Carbon interstitial migration in Os [P63/mmc, #194] (at the highest-energy transition state for diffusion along [001], C coordinated by 3 Os) was studied in DFT-r2SCAN (remark: rough, from a coarse k-mesh), where its relaxation volume equals 10.1 Å³.

A complex of boron at the silicon position and a vacancy on the silicon sublattice in 4H-SiC [P63mc, #186] (lowest-energy structure taken separately for each charge) was studied in DD-r2SCAN (remark: the spin is unsure; the pair may not be bound; not checked against measurements), where its relaxation volume (charge -2, Fermi level at the valence band top) equals -3.3 Å³, its relaxation volume (charge -2, Fermi level at the conduction band bottom) equals -4.2 Å³, its slope of the formation energy with tensile biaxial strain in the (001) plane (charge -2, Fermi level at the valence band top) equals 139 meV/%, its slope of the formation energy with tensile strain under uniaxial stress along [100] (charge -2, Fermi level at the valence band top, minimum over orientations) equals 27 meV/% and its slope of the formation energy with tensile strain under uniaxial stress along [100] (charge -2, Fermi level at the valence band top, maximum over orientations) equals 83 meV/%.

A gallium-vacancy complex in Si-I (lowest-energy structure taken separately for each charge) was studied in DFT-r2SCAN (remark: the spin is unsure), where its relaxation volume (charge -1, Fermi level at the valence band top) equals -7.9 Å³, its relaxation volume (charge -1, Fermi level at the conduction band bottom) equals -5.1 Å³, its slope of the formation energy with tensile biaxial strain in the (001) plane (charge -1, Fermi level at the valence band top) equals 61 meV/%, its slope of the formation energy with tensile strain under uniaxial stress along [110] (charge -1, Fermi level at the valence band top, minimum over orientations) equals 7 meV/% and its slope of the formation energy with tensile strain under uniaxial stress along [110] (charge -1, Fermi level at the valence band top, maximum over orientations) equals 50 meV/%.

Within DFT-r2SCAN, a carbon-vacancy complex in α-Ge (lowest-energy structure taken separately for each charge) is found to have a relaxation volume (charge -2, Fermi level at the valence band top) of -31.8 Å³, a relaxation volume (charge -2, Fermi level at the conduction band bottom) of -46.7 Å³, a slope of the formation energy with tensile biaxial strain in the (001) plane (charge -2, Fermi level at the valence band top, minimum over orientations) of 164 meV/%, a slope of the formation energy with tensile biaxial strain in the (001) plane (charge -2, Fermi level at the valence band top, maximum over orientations) of 229 meV/%, a slope of the formation energy with tensile strain under uniaxial stress along [110] (charge -2, Fermi level at the valence band top, minimum over orientations) of 49 meV/% and a slope of the formation energy with tensile strain under uniaxial stress along [110] (charge -2, Fermi level at the valence band top, maximum over orientations) of 175 meV/%.

Within DD-r2SCAN, a complex of calcium at the aluminum position and oxygen at the nitrogen position in 2H-AlN (lowest-energy structure taken separately for each charge) (remark: not checked against measurements) is found to have a relaxation volume (charge 0) of 10.2 Å³, a slope of the formation energy with tensile biaxial strain in the (001) plane (charge 0) of -270 meV/%, a slope of the formation energy with tensile strain under uniaxial stress along [100] (charge 0, minimum over orientations) of -109 meV/% and a slope of the formation energy with tensile strain under uniaxial stress along [100] (charge 0, maximum over orientations) of -71 meV/%.

A complex of sulfur at the oxygen position and a vacancy on the oxygen sublattice in Hf1 O4 Si1 [I41/amd, #141] (in the lowest-energy configuration along its migration path) was studied in DFT-r2SCAN (remark: not checked against measurements), where its relaxation volume (charge 0) equals 7.0 Å³.

Au on Ga's site in zinc-blende GaP [F-43m] (in its lowest form at each charge) was studied in DFT-HSE06 (remark: not checked against measurements), where its relaxation volume (charge -1, Fermi level at the valence band top) equals 2.4 Å³, its relaxation volume (charge -1, Fermi level at the conduction band bottom) equals 5.6 Å³, its slope of the formation energy with tensile biaxial strain in the (001) plane (charge -1, Fermi level at the valence band top, minimum over orientations) equals -89 meV/%, its slope of the formation energy with tensile biaxial strain in the (001) plane (charge -1, Fermi level at the valence band top, maximum over orientations) equals 22 meV/%, its slope of the formation energy with tensile strain under uniaxial stress along [110] (charge -1, Fermi level at the valence band top, minimum over orientations) equals -43 meV/% and its slope of the formation energy with tensile strain under uniaxial stress along [110] (charge -1, Fermi level at the valence band top, maximum over orientations) equals 11 meV/%.

A complex of hafnium at the aluminum position and a vacancy on the oxygen sublattice in rhombohedral perovskite LaAlO3 (lowest-energy structure taken separately for each charge) was studied in DD-r2SCAN (remark: rough, as the host's stress is far from linear; not checked against measurements), where its relaxation volume (charge -1, Fermi level at the valence band top) equals 13.5 Å³ and its relaxation volume (charge -1, Fermi level at the conduction band bottom) equals 14.8 Å³.

A complex of aluminum at the silicon position and carbon at the silicon position in beta-Si3N4 (lowest-energy structure taken separately for each charge) was studied in DFT-HSE06 (remark: not checked against measurements), where its relaxation volume (charge 0) equals -0.2 Å³.

Tc on Si's site in zinc-blende SiGe [F-43m] (an ordered alloy, in its lowest form at each charge) was studied in DD-r2SCAN (remark: not checked against measurements), where its relaxation volume (charge 0) equals 2.8 Å³, its slope of the formation energy with tensile biaxial strain in the (001) plane (charge 0, minimum over orientations) equals -27 meV/%, its slope of the formation energy with tensile biaxial strain in the (001) plane (charge 0, maximum over orientations) equals -5 meV/%, its slope of the formation energy with tensile strain under uniaxial stress along [110] (charge 0, minimum over orientations) equals -13 meV/% and its slope of the formation energy with tensile strain under uniaxial stress along [110] (charge 0, maximum over orientations) equals -3 meV/%.

Hf on Si's site next to interstitial Cu in α-quartz SiO2 [P3221] (in its lowest form at each charge) was studied in DFT-HSE06 (remark: not checked against measurements), where its relaxation volume (charge +2, Fermi level at the valence band top) equals 14.8 Å³ and its relaxation volume (charge +2, Fermi level at the conduction band bottom) equals 48.4 Å³.

Within DFT-HSE06, C on As's site next to Te on As's site in zinc-blende AlAs [F-43m] (in its lowest form at each charge) (remark: not checked against measurements) is found to have a relaxation volume (charge 0) of -19.0 Å³, a slope of the formation energy with tensile biaxial strain in the (001) plane (charge 0, minimum over orientations) of 85 meV/%, a slope of the formation energy with tensile biaxial strain in the (001) plane (charge 0, maximum over orientations) of 98 meV/%, a slope of the formation energy with tensile strain under uniaxial stress along [110] (charge 0, minimum over orientations) of 34 meV/% and a slope of the formation energy with tensile strain under uniaxial stress along [110] (charge 0, maximum over orientations) of 49 meV/%.

Within DFT-r2SCAN, a complex of carbon at the oxygen position and tungsten at the hafnium position in ordered Hf0.5Zr0.5O2 [Pc, #7] (alloy with ordered site occupancies, energetically preferred defect structure taken separately for each charge) (remark: not checked against measurements) is found to have a relaxation volume (charge -2, Fermi level at the valence band top) of 7.5 Å³, a relaxation volume (charge -2, Fermi level at the conduction band bottom) of 3.3 Å³, a slope of the formation energy with tensile biaxial strain in the (001) plane (charge -2, Fermi level at the valence band top) of -118 meV/% and a slope of the formation energy with tensile strain under uniaxial stress along [100] (charge -2, Fermi level at the valence band top) of -7 meV/%.

A complex of tin at the indium position and hydrogen in an interstitial position in zinc-blende InP [F-43m, #216] (lowest-energy structure taken separately for each charge) was studied in DFT-r2SCAN (remark: the pair may not be bound), where its relaxation volume (charge +2, Fermi level at the valence band top) equals 17.3 Å³, its relaxation volume (charge +2, Fermi level at the conduction band bottom) equals 44.7 Å³, its slope of the formation energy with tensile biaxial strain in the (001) plane (charge +2, Fermi level at the valence band top, minimum over orientations) equals -80 meV/%, its slope of the formation energy with tensile biaxial strain in the (001) plane (charge +2, Fermi level at the valence band top, maximum over orientations) equals -61 meV/%, its slope of the formation energy with tensile strain under uniaxial stress along [110] (charge +2, Fermi level at the valence band top, minimum over orientations) equals -54 meV/% and its slope of the formation energy with tensile strain under uniaxial stress along [110] (charge +2, Fermi level at the valence band top, maximum over orientations) equals -23 meV/%.

A complex of strontium at the hafnium position and titanium at the hafnium position in ferroelectric orthorhombic HfO2 (lowest-energy structure taken separately for each charge) was studied in DD-r2SCAN (remark: the pair may not be bound; not checked against measurements), where its relaxation volume (charge -3, Fermi level at the valence band top) equals 15.3 Å³ and its relaxation volume (charge -3, Fermi level at the conduction band bottom) equals 9.9 Å³.

Within DFT-r2SCAN, a complex of lithium at the zinc position and a vacancy on the zinc sublattice in zinc-blende ZnS (in the lowest-energy configuration along its migration path) (remark: the pair may not be bound; an unsure charge correction; not checked against measurements) is found to have a relaxation volume (charge -3, Fermi level at the valence band top) of -6.8 Å³ and a relaxation volume (charge -3, Fermi level at the conduction band bottom) of -34.9 Å³.

Within DFT-r2SCAN, F migration by the interstitial mechanism in Ni2Al3 [P-3m1] (at the highest saddle for diffusion in three dimensions, F next to 2 Al, host Ni/Al displaced off the lattice sites) (remark: rough, from a coarse k-mesh) is found to have a relaxation volume of 15.0 Å³.

Within DFT-r2SCAN, a complex of nitrogen in an interstitial position and a vacancy on the titanium sublattice in Al3 Ti1 [I4/mmm, #139] (tetragonal D0_22-ordered, space group I4/mmm (No. 139)) is found to have a relaxation volume (256-site supercell) of -0.1 Å³, a distance from the defect atom to the nearest Al atom of 1.91 Å and a distance from the N defect atom to the center of the vacant site of 1.88 Å.

Within DFT-HSE06, a complex of calcium at the aluminum position and germanium at the aluminum position in alpha-Al2O3 (lowest-energy structure taken separately for each charge) (remark: not checked against measurements) is found to have a relaxation volume (charge 0) of 13.0 Å³, a slope of the formation energy with tensile biaxial strain in the (001) plane (charge 0) of -407 meV/% and a slope of the formation energy with tensile strain under uniaxial stress along [100] (charge 0) of -143 meV/%.

Within DFT-r2SCAN, Al on Y's site next to N on O's site in cubic Y2O3 [Ia-3] (in its lowest form at each charge) (remark: not checked against measurements) is found to have a relaxation volume (charge 0) of -10.3 Å³.

Within DFT-r2SCAN, a complex of arsenic at the germanium position and nitrogen at the oxygen position in tetragonal GeO2 (lowest-energy structure taken separately for each charge) (remark: not checked against measurements) is found to have a relaxation volume (charge +1, Fermi level at the valence band top) of 1.2 Å³ and a relaxation volume (charge +1, Fermi level at the conduction band bottom) of 9.5 Å³.

Within DFT-HSE06, interstitial N in zinc-blende GaAs [F-43m] (in its lowest form at each charge) is found to have a relaxation volume (charge -1, Fermi level at the valence band top) of 10.6 Å³, a relaxation volume (charge -1, Fermi level at the conduction band bottom) of -8.3 Å³, a slope of the formation energy with tensile biaxial strain in the (001) plane (charge -1, Fermi level at the valence band top, minimum over orientations) of -113 meV/%, a slope of the formation energy with tensile biaxial strain in the (001) plane (charge -1, Fermi level at the valence band top, maximum over orientations) of 63 meV/%, a slope of the formation energy with tensile strain under uniaxial stress along [110] (charge -1, Fermi level at the valence band top, minimum over orientations) of -66 meV/% and a slope of the formation energy with tensile strain under uniaxial stress along [110] (charge -1, Fermi level at the valence band top, maximum over orientations) of 57 meV/%.

Within DD-r2SCAN, P on N's site next to interstitial Ga in wurtzite GaN [P63mc] (in its lowest form at each charge) (remark: not checked against measurements) is found to have a relaxation volume (charge +3, Fermi level at the valence band top) of 28.1 Å³, a relaxation volume (charge +3, Fermi level at the conduction band bottom) of 46.2 Å³, a slope of the formation energy with tensile biaxial strain in the (001) plane (charge +3, Fermi level at the valence band top) of -627 meV/%, a slope of the formation energy with tensile strain under uniaxial stress along [100] (charge +3, Fermi level at the valence band top, minimum over orientations) of -223 meV/% and a slope of the formation energy with tensile strain under uniaxial stress along [100] (charge +3, Fermi level at the valence band top, maximum over orientations) of -205 meV/%.

A complex of aluminum at the lanthanum position and nitrogen at the oxygen position in hexagonal La2O3 (lowest-energy structure taken separately for each charge) was studied in DFT-HSE06 (remark: not checked against measurements), where its relaxation volume (charge +2, Fermi level at the valence band top) equals 0.5 Å³ and its relaxation volume (charge +2, Fermi level at the conduction band bottom) equals 2.2 Å³.